{"formula": "Al1 As2 Ga1 In2 P2", "sg": "Cm", "case": "4/4 superlattice", "xc": "PBEsol", "average distance d_avg from P to the 4 nearest atoms [Å]": 2.470, "average distance d_avg from As to the 4 nearest atoms [Å]": 2.533}